First-principles data

Compound & Space group & Case & Theory & Remark & Result \\
\hline
MgTiZn2 intermetallic & - & (110)-oriented film, roughly 9 Å in thickness, outermost Mg sites occupied by Cd & HSE & - & density of electronic states g(E) within roughly 0.2 eV on either side of the Fermi level 0.380 states/eV per atom \\
Ti2Co7 intermetallic & - & (001)-oriented film, roughly 12 Å in thickness, outermost Co sites occupied by Ni & r²SCAN & doubtful & density of electronic states g(E) within roughly 0.2 eV on either side of the Fermi level 0.897 states/eV per atom; spin polarisation in the vicinity of the Fermi level -33.42 %; largest atomic spin magnetic moment 1.768 μB \\
orthorhombic CaPdNiAl5 intermetallic & Imm2 & - & r²SCAN & - & density of electronic states g(E) within roughly 0.2 eV on either side of the Fermi level 0.317 states/eV per atom \\
Zr2Ge & P4/nmm & (100) surface, 9.8 Å film & DFT-LDA & - & density of electronic states g(E) within roughly 0.2 eV on either side of the Fermi level 1.184 states/eV per atom \\
AlB2-type TiB2 & P6/mmm & (10-11) surface, 10.1 Å film & r²SCAN & - & density of electronic states g(E) within roughly 0.2 eV on either side of the Fermi level 0.290 states/eV per atom \\
hexagonal yttrium silver aluminum germanide Y3AgAl3Ge2 & P-62m & - & BLYP & - & density of electronic states g(E) within roughly 0.2 eV on either side of the Fermi level 0.462 states/eV per atom \\
tetragonal Hf2CrRh intermetallic & P4/mmm & (110) surface plane, film thickness 6.8 Å & HSE & - & density of electronic states g(E) within roughly 0.2 eV on either side of the Fermi level 0.529 states/eV per atom; spin polarisation in the vicinity of the Fermi level -35.89 %; largest atomic spin magnetic moment 3.755 μB \\
tetragonal HfTiMoPd intermetallic & P4mm & (110) surface plane, film thickness 6.8 Å & r²SCAN+rVV10 & - & density of electronic states g(E) within roughly 0.2 eV on either side of the Fermi level 0.971 states/eV per atom \\
monoclinic Ca2AgCu2 intermetallic & C2/c & - & r²SCAN+rVV10 & - & density of electronic states g(E) within roughly 0.2 eV on either side of the Fermi level 0.415 states/eV per atom \\
MnB & Cmcm & (001) surface, 17.6 Å film & HSEsol & - & density of electronic states g(E) within roughly 0.2 eV on either side of the Fermi level 0.237 states/eV per atom; spin polarisation in the vicinity of the Fermi level -6.32 %; largest atomic spin magnetic moment 3.466 μB \\
HfZr3Au2 & P4mm & (110) surface, 9.2 Å film & MGGAC & - & density of electronic states g(E) within roughly 0.2 eV on either side of the Fermi level 1.266 states/eV per atom \\
orthorhombic CaIrInGa2Al (001) & Pmma & film thickness 14.2 Å & GGA-PBEsol & - & density of electronic states g(E) within roughly 0.2 eV on either side of the Fermi level 0.412 states/eV per atom \\
hexagonal Y3Ir2NiAl3 intermetallic & P-62m & (10-10) surface plane, film thickness 12.0 Å & r²SCAN & - & density of electronic states g(E) within roughly 0.2 eV on either side of the Fermi level 0.744 states/eV per atom \\
tetragonal NbRu3Co2Al4 intermetallic & P4mm & (110) surface plane, film thickness 4.2 Å & HSE & - & density of electronic states g(E) within roughly 0.2 eV on either side of the Fermi level 0.385 states/eV per atom; spin polarisation in the vicinity of the Fermi level 12.57 %; largest atomic spin magnetic moment 1.948 μB \\
tetragonal ZrNb4Mn5 intermetallic & P4/mmm & (101) surface plane, film thickness 11.9 Å & HSE12s & - & density of electronic states g(E) within roughly 0.2 eV on either side of the Fermi level 0.499 states/eV per atom; spin polarisation in the vicinity of the Fermi level -5.58 %; largest atomic spin magnetic moment 4.352 μB \\
orthorhombic TiNbMo4 intermetallic & Cmmm & - & SG4 & - & density of electronic states g(E) within roughly 0.2 eV on either side of the Fermi level 0.588 states/eV per atom \\
tetragonal TaPd intermetallic & P4/mmm & (110) surface plane, film thickness 11.8 Å & mBEEF & - & density of electronic states g(E) within roughly 0.2 eV on either side of the Fermi level 0.872 states/eV per atom \\
B2 ErZn & Pm-3m & - & SOGGA & - & density of electronic states g(E) within roughly 0.2 eV on either side of the Fermi level 2.805 states/eV per atom; Fermi-surface average of vF 1.048 10⁵ m/s; spin polarisation in the vicinity of the Fermi level -77.30 %; largest atomic spin magnetic moment 2.450 μB \\
SrMgPt2Sn & I-4m2 & (100) surface, 4.3 Å film & TM & doubtful & density of electronic states g(E) within roughly 0.2 eV on either side of the Fermi level 0.717 states/eV per atom \\
VRh8 & - & (100) film, about 8 Å thick ({110} on the underlying cubic axes), with Ir for the outermost Rh & HSE & - & density of electronic states g(E) within roughly 0.2 eV on either side of the Fermi level 0.748 states/eV per atom \\
monoclinic PtPd6Au2 intermetallic & C2/m & (100) surface plane, film thickness 16.7 Å & DFT-LDA & - & density of electronic states g(E) within roughly 0.2 eV on either side of the Fermi level 1.670 states/eV per atom \\
trigonal iron silicide Fe5Si (10-10) & P-3m1 & film thickness 6.8 Å & r²SCAN+SOC & - & density of electronic states g(E) within roughly 0.2 eV on either side of the Fermi level 0.600 states/eV per atom; largest atomic spin magnetic moment 2.831 μB; magnitude of the largest atomic orbital magnetic moment 0.049 μB \\
orthorhombic CoSn4 intermetallic & Ccce & (010) surface plane, film thickness 17.2 Å & vdW-DF3-opt1 & doubtful & density of electronic states g(E) within roughly 0.2 eV on either side of the Fermi level 0.392 states/eV per atom \\
tetragonal Hf4MoPd intermetallic & P4/mmm & (110) surface plane, film thickness 9.4 Å & GGA-PBEsol & - & density of electronic states g(E) within roughly 0.2 eV on either side of the Fermi level 1.128 states/eV per atom \\